transition-state theory on r2SCAN+rVV10 gives the reaction Ge-S + H2S → Ge-SH + H-S of one molecule with one Ge-S bond in a-GeS2 (site selected for a low-lying product state, Ge–S distance 2.42 Å, first shell of 2 S for the attacked Ge and 2 Ge for the leaving S, Ge–S–Ge = 89°) (remark: not checked against measurements; a learned potential made the glass; leaves out any barrier to the bond's final parting; no tunnelling or back reaction) a pre-exponential factor including the ZPE term at 25 °C (log10 of the value in s⁻¹) of 14.9, a common logarithm of the rate constant in s⁻¹ at T = 400 °C, given a molecule neighboring the bond of 10.7, a base-10 logarithm of the per-bond reaction rate in s⁻¹ under equilibrium with the gas phase (p = 1 bar, T = 400 °C) of -1.4, a pre-exponential factor including the ZPE term at 400 °C (log10 of the value in s⁻¹) of 14.0, a common logarithm of the rate constant in s⁻¹ at T = 900 °C, given a molecule neighboring the bond of 11.9 and a base-10 logarithm of the per-bond reaction rate in s⁻¹ under equilibrium with the gas phase (p = 1 bar, T = 900 °C) of 1.5.

r2SCAN on r2SCAN+rVV10 geometries predicts that an F atom (bonded to 5 Mg of the surface) of the adsorbed product of the step WF6 → WF5* + F* on pristine MgO(100) (surface coverage 0.71 nm⁻²) (remark: the product may have lower forms) has a ground-state partial charge on F from Bader analysis of -0.92 e, a q_Bader(F) with the core hole (hole charge included) of -0.10 e and a Bader electrons gained by the adsorbate upon core-hole creation (overestimates the charge transfer) of 0.08.